Calculations on an O atom (neighbours Zn at 1.89 Å (which has 4 O), Zn at 2.00 Å (4 O), In at 2.11 Å (4 O), In at 2.35 Å (6 O); 3.77 Å from the defect) at an O vacancy holding one H (charge 0; as H on metal; the missing O was bonded to 2 In and 1 Zn; nearest metals In at 1.8 Å, Zn at 2.0 Å, In at 2.2 Å, In at 3.5 Å and Ga at 3.5 Å) in amorphous In-Ga-Zn-O (In:Ga:Zn = 4:2:3) with r2SCAN (remark: a learned potential made the glass; it may ionize in a larger cell; this form is never the stable one in HSE06) yield a net s spin on the atom (in its PAW sphere) of 0.007 electrons and a net p spin on the atom (in its PAW sphere) of 0.058 electrons.
With optB88-vdW//rev-vdW-DF2, we obtain for the MoOCl4* + Al* → MoOCl3* + AlCl* step on the (321) surface of Mo (remark: the same calculation in rev-vdW-DF2 missed its lab check; the path may rise further; only an estimate, as no saddle converged; further bonds break past the saddle) an activation barrier from the separately adsorbed reactants of 0.23 eV.
With r2SCAN+rVV10//rev-vdW-DF2, we obtain for cyclo[CH(SiCl3)CHCHCHCH]* -> cyclo[CH(SiCl2)CHCHCHCH]* + Cl* on Si-terminated NiSi2(111) (remark: not checked against measurements) a reaction energy (each species adsorbed separately) of -0.81 eV.
Calculations on an O atom (bonded to 2 In and 1 Ga; 3.69 Å from the defect) at an O vacancy holding two H (charge +2; as one H on metal and a hydroxyl; the missing O was bonded to 2 In and 1 Ga; nearest metals Ga at 1.8 Å, In at 2.4 Å, Zn at 2.9 Å, In at 3.0 Å and In at 3.7 Å) in a-InGaZnO4 (cooling rate 270 K/ps) with HSE06 on r2SCAN geometries (remark: such values missed their lab check; a learned potential made the glass) yield a quadrupole coupling C_Q of ¹⁷O of 5.89 MHz.
With transition-state theory on ωB97M-V//r2SCAN+rVV10, we obtain for the reaction O-H* + Ru(EtCp)(NC4H4) → O-Ru(EtCp)* + pyrrole (Ru(EtCp)(NC4H4) = (ethylcyclopentadienyl)(pyrrolyl)ruthenium) at a full inhibitor layer of acetic acid (bound by AcOH + OH* → C2H3O2* + H2O; 0.7 per nm²) on methylated a-SiO2 slab modeling SiOCH, bearing 2.8 Si-CH3 groups and 1.4 OH groups per nm² (1.45 nm² supercell, gas pressure 10 Pa) (remark: not checked against measurements; no saddle was found; one patch of a glass that a learned potential made; the products lie above the transition state; the slab may have a lower form; with estimated vibrations) a log10 of the reaction probability per collision (250 °C) of -14.8.
Calculations on a surface Al atom (bonded to 6 Al, and to N of the adsorbate; 0.6 Å above the adsorbate-free surface's top heavy atom; one of 2 alike) beside intact adsorbed Hf(NMe2)4 on pristine Al(111) (at a coverage of 0.91/nm²) with r2SCAN on r2SCAN+rVV10 geometries yield a Bader charge of Al (ground state) of 0.78 e and a Bader charge of Al (with the core hole, counting its charge) of -0.38 e.
With PBEsol on r2SCAN geometries, we obtain for a knocked-on nitrogen atom in Si3N4 (silicon nitride) (β-Si3N4, 182-atom supercell, T = 0 K, single 24.8 eV recoil event, site not on a 3-fold axis, coordinated by 3 Si, initial velocity ≈3° from [11-20] and 60° from the vector to a bonded atom, N lying 2.5 Å along and 1.4 Å off the recoil line) (remark: not checked against measurements) a potential energy over the perfect crystal's (at the trajectory's highest frame) of 18.08 eV.
With transition-state theory on HSE06-D3(BJ)//r2SCAN+rVV10, we obtain for the reaction AsH3 → AsH2* + H* on amorphous Al2O3 film surface with an areal OH density of 7.2/nm² (1.11 nm² supercell, gas pressure 10 Pa) (remark: r2SCAN+rVV10 missed its lab check on sticking probabilities; one patch of a glass that a learned potential made; the slab has a lower form; with estimated vibrations) a log10 of the rate constant of the reaction from the adsorbed state in s⁻¹ (250 °C) of -6.7.
Calculations on the gas-phase reaction LiCp + H2O → Li(OH) + CpH with transition-state theory on r2SCAN-D4//PBE0-D3(BJ) (remark: not checked against measurements; the saddle lies below the separated products; the barrier from the reactants' complex may be much higher) yield a log10 of the rate per molecule in s⁻¹ under 100 Pa of the co-reactant (200 °C) of -1.4, a log10 of the rate per molecule in s⁻¹ under 100 Pa of the co-reactant (300 °C) of 0.2 and a log10 of the rate per molecule in s⁻¹ under 100 Pa of the co-reactant (400 °C) of 1.4.
Calculations on AlH(CH3)2I(ads) → AlH(CH3)2(ads) + I(ads) on Al-terminated Al3Ta(110) with rev-vdW-DF2 (remark: this method puts whole depositions too far uphill) yield a reaction energy (each species adsorbed separately) of -0.37 eV.
With a mean-field microkinetic model on optB88-vdW//rev-vdW-DF2 (worse than guessing on published processes), we obtain for thermal ALD of TiAl on Al-terminated γ-TiAl(110) from TiF4, then AlH3(N(CH3)3) (doses: 10 Pa for 2 s then 100 Pa for 10 s, with 5 s purges) (remark: this model missed its lab check; some by-products' volatility is assumed; the cycles deposit an excess of the co-reactant's metal, off the film's composition; the co-reactant alone keeps depositing its own metal; the outcome rests on a by-product's vapour pressure, which is very unsure) a net Al growth per cycle (300 °C) of 54 atoms/nm² and a net Ti growth per cycle (300 °C) of 8.1 atoms/nm².
Calculations on the reaction Si-F + H2 → Si-H + HF of one molecule with one Si-F bond in fluorosilicate glass (SiOF) with 7 atomic percent fluorine (model composition Si36F8O68) (at one 1.58 Å Si–F bond selected for a low product energy, attacked Si coordinated by 1 F and 3 O, leaving F by 1 Si) with rev-vdW-DF2 on r2SCAN+rVV10 geometries (remark: the same calculation in r2SCAN+rVV10 missed its lab check on reaction energies; the glass is a bond-switching model) yield a reaction energy (from the free gas and the empty glass, with the by-product removed to the gas, negative if favourable) of 1.25 eV.